1. Zr2PtZn (Amm2): DFT-r2SCAN absorption cross section per unit volume of a small sphere in water from 400 to 700 nm 17 μm²/μm³, absorption cross section per unit volume of a small sphere in water from 700 to 1350 nm 4.8 μm²/μm³